Simulation summary

triclinic C12H10Cl2HgN2O4 [P-1] was studied in SevenNet-0+D3(BJ) (machine-learned potential) (remark: doubtful: it relaxed to a cell whose proportions differ from the given one's by over 8%), where its ΔHf equals -0.42 eV/atom. orthorhombic Zr3NbMn4 intermetallic [Pmmm] was studied in DFT-r2SCAN (remark: doubtful: it includes the strain energy of another functional's geometry), where its ΔHf equals 0.11 eV/atom. Within DFT (LDA), orthorhombic Ba2SiS4 (barium thiosilicate) [Ama2] (remark: doubtful: it includes the strain energy of another functional's geometry) is found to have a ΔHf of -1.69 eV/atom. Within DFT-HSE06, tetragonal Ni12In3Sn intermetallic [P4/mmm] (remark: doubtful) is found to have a ΔHf of -0.14 eV/atom. orthorhombic Ta2Ag intermetallic [Fmmm] was studied in PET-OMAD-S (machine-learned potential), where its ΔHf equals 0.15 eV/atom. monoclinic TaCu5 intermetallic [C2/m] was studied in SOGGA, where its ΔHf equals 0.10 eV/atom. Within SevenNet-0 (machine-learned potential), tetragonal NiPtCo6 intermetallic [P4/nmm] is found to have a ΔHf of -0.02 eV/atom. orthorhombic ordered In0.875Al0.125As [Amm2] was studied in vdW-DF3-opt1 (remark: doubtful: it includes the strain energy of another functional's geometry), where its ΔHf equals -0.22 eV/atom. Within DFT-PBEsol, Al2TaNbO8 [Cm] is found to have a ΔHf of -2.99 eV/atom. Within BLYP, cubic Ba2IrPtO6 (barium iridium platinum oxide) [Fm-3m] is found to have a ΔHf of -1.61 eV/atom. orthorhombic ordered Ga0.5Al0.5As0.25Sb0.75 [Fmm2] (Amm2 ordering) was studied in DFT-HSE06, where its ΔHf equals -0.32 eV/atom. Within RPA@r2SCAN, hexagonal MnAl2Pb intermetallic [P63/mmc] (remark: doubtful: it includes the strain energy of another functional's geometry) is found to have a ΔHf of 0.24 eV/atom. Within DFT-HSE06, monoclinic AsPZn [C2] (remark: doubtful: it includes the strain energy of another functional's geometry) is found to have a ΔHf of 0.07 eV/atom. Within PBEsol+D3(BJ)-ATM, hexagonal Sc3Pd2GaSn3 intermetallic [P-6] is found to have a ΔHf of -0.82 eV/atom. Within SevenNet-l3i5 (machine-learned potential), a sheet of As5P is found to have a ΔHf of 0.01 eV/atom. Within PET-OMat-S (machine-learned potential), tetragonal Ag5Li4 intermetallic [I4/mmm] is found to have a ΔHf of -0.06 eV/atom. Within MACE-MPA-0 (machine-learned potential), orthorhombic HfNb2Mo intermetallic [Immm] is found to have a ΔHf of -0.07 eV/atom. tetragonal MgAu2SnS4 (magnesium gold tin sulfide) [I-42m] was studied in WC, where its ΔHf equals -0.38 eV/atom. rhombohedral Y3In3ZrTe8 (yttrium indium zirconium telluride) [R-3m] was studied in DFT-PBEsol, where its ΔHf equals -0.93 eV/atom. Within DFT-r2SCAN, monoclinic CCrNNb [C2/m] is found to have a ΔHf of -0.67 eV/atom. Within DFT-r2SCAN, Ag2BrI [P4/mmm] is found to have a ΔHf of -0.46 eV/atom. tetragonal Cs2F6RbSb [I4/m] was studied in DFT-PBEsol, where its ΔHf equals -2.62 eV/atom. Within rMS-RPBEl, rhombohedral C2LiNiO6 [R-3] (remark: doubtful: it includes the strain energy of another functional's geometry) is found to have a ΔHf of -1.21 eV/atom. Within DFT-PBEsol, tetragonal YCrNi6 intermetallic [P4/mmm] is found to have a ΔHf of -0.10 eV/atom.